compound; symmetry; theory; remark; result; expt.
α-SeO2(100) with a hexagonal AgCoO2(0001) overlayer; -; r2SCAN+rVV10; -; "separation work 0.836 J/m2; minimum distance across the interface d_min 2.22 Å; dipole-induced potential shift at the interface -2.67 eV"; -
wurtz-stannite Cu2MgSiS4(010) with a cubic ZrO2(111) overlayer; -; r2SCAN+rVV10; -; "separation work 0.819 J/m2; minimum distance across the interface d_min 2.04 Å; dipole-induced potential shift at the interface -0.623 eV"; -
tetragonal BaWO4(001) with a cubic MgAu(111) overlayer; -; r2SCAN+rVV10; this method failed a lab check: work of separation; separation work 0.933 J/m2; -
Fm-3m MgS(100) on P63mc ZnO(10-10); -; r2SCAN+rVV10 with HSE06 band edges; -; "ΔE_v (MgS relative to ZnO) 0.689 eV; ΔE_c (MgS relative to ZnO) 2.00 eV"; -
Fm-3m LaS(100) on Pnnm In4Se3(010); -; r2SCAN+rVV10 with HSE06 band edges; this method failed a lab check: a barrier's change between two metals on one substrate; "φ_Bn -0.217 eV; φ_Bp 0.840 eV"; -
orthorhombic Nb2B3(010)/cubic RuSi(110); -; r2SCAN+rVV10 with HSE06 band edges; this method failed a lab check: a barrier's change between two metals on one substrate; "φ_Bn 0.440 eV; φ_Bp 0.257 eV"; -
AlxGa1−xP (x = 0.4375)/AlP heterostructure on Al0.4375Ga0.5625P(001); -; HSE06 + spin-orbit coupling; -; "ΔE_c (AlP relative to Al0.4375Ga0.5625P) -0.350 eV; ΔE_v (Al0.4375Ga0.5625P relative to AlP) 0.340 eV; computed E_g(Al0.4375Ga0.5625P) 2.23 eV; computed E_g(AlP) 2.22 eV"; -
AlAs(110) contacted by Ho; -; r2SCAN with HSE06 band edges; "this method failed a lab check: a barrier's change between two contacts on one III–V crystal; this method failed a lab check: a barrier's change between two nitrides or other such compounds on Si or Ge; 4f levels left out"; "φ_Bn 0.805 eV; φ_Bp 1.19 eV"; -
trigonal MgI2(0001) with a rhombohedral RbTbS2(0001) overlayer; -; r2SCAN+rVV10; -; "separation work 0.150 J/m2; minimum distance across the interface d_min 3.86 Å; dipole-induced potential shift at the interface -0.469 eV"; -
monoclinic Pb2O3(100) on top of tetragonal SnO2(100); -; r2SCAN+rVV10 with HSE06 band edges; -; "ΔE_v (Pb2O3 relative to SnO2) 1.34 eV; ΔE_c (Pb2O3 relative to SnO2) 0.474 eV"; -
BiOCl on WSSe; -; HSE06 with r2SCAN's spin-orbit shift; -; "computed E_g(WSSe) 1.90 eV; computed E_g(BiOCl) 3.51 eV"; -
monoclinic BiO2(100) with a monoclinic ZrSe3(001) overlayer; -; r2SCAN+rVV10; -; "separation work 0.253 J/m2; minimum distance across the interface d_min 3.35 Å; dipole-induced potential shift at the interface -0.0222 eV"; -
orthorhombic perovskite NaMgF3(010) on top of orthorhombic Rh2O3(100), lattice match 2; -; r2SCAN+rVV10 with HSE06 band edges; -; "ΔE_v (NaMgF3 relative to Rh2O3) -3.66 eV; ΔE_c (NaMgF3 relative to Rh2O3) 3.39 eV"; -
orthorhombic GdGaO3; Pnma, orthorhombic; PBE0; -; enthalpy of formation -2.79 eV/atom; -
P-3m1 Hf2N2S(0001) on Fd-3m Ge(111); -; r2SCAN+rVV10 with HSE06 band edges; -; "ΔE_v (Hf2N2S relative to Ge) -1.47 eV; ΔE_c (Hf2N2S relative to Ge) -0.392 eV"; -
InGaO3 II(10-10); -; DFT (r2SCAN); -; surface energy per unit area 1.16 J/m2; -
antimonene monolayer on a VS2 electrode; -; r2SCAN+rVV10 with HSE06 band edges; this method failed a lab check: a barrier's change between two contacts, against spectra; "φ_Bn 1.43 eV; φ_Bp 0.0424 eV"; -
cubic TiRu(100)/trigonal CaMg2Bi2(10-11); -; r2SCAN+rVV10 with HSE06 band edges; this method failed a lab check: a barrier's change between two metals on one substrate; φ_Bn 0.358 eV; -
β-Al0.75Ga1.25O3/β-Al1.5In0.5O3 on β-Ga2O3(010); -; a dielectric-dependent hybrid + spin-orbit coupling; -; "ΔE_c (β-Al1.5In0.5O3 relative to β-Al0.75Ga1.25O3) 0.0424 eV; computed E_g(β-Al0.75Ga1.25O3) 5.78 eV; computed E_g(β-Al1.5In0.5O3) 6.08 eV"; -
AlW on amorphous Al2O3; -; r2SCAN with HSE06 band edges; "a learned potential made the glass; doubtful"; φ_Bp 4.64 eV; -
GaAs(100) contacted by Yb; -; r2SCAN with HSE06 band edges; "this method failed a lab check: a barrier's change between two contacts on one III–V crystal; this method failed a lab check: a barrier's change between two nitrides or other such compounds on Si or Ge"; "φ_Bn 0.0408 eV; φ_Bp 1.18 eV"; Yb on GaAs: Schottky barrier for electrons = 0.67 eV (film, 1e+16 carriers per cm³, MOCVD-grown GaAs, metal deposited in UHV, I-V)
hexagonal WC(10-10)/tetragonal SrS2(112); -; r2SCAN+rVV10 with HSE06 band edges; this method failed a lab check: a barrier's change between two metals on one substrate; "φ_Bn 1.10 eV; φ_Bp 1.27 eV"; -
marcasite-type OsSb2(010) with a mullite-type Bi2Al4O9(010) overlayer, lattice match 3; -; r2SCAN+rVV10; -; "separation work 0.419 J/m2; minimum distance across the interface d_min 2.05 Å; dipole-induced potential shift at the interface -1.19 eV"; -
Fm-3m YSb(100) on P63mc CdS(11-20); -; r2SCAN+rVV10; this method failed a lab check: work of separation; separation work 0.653 J/m2; -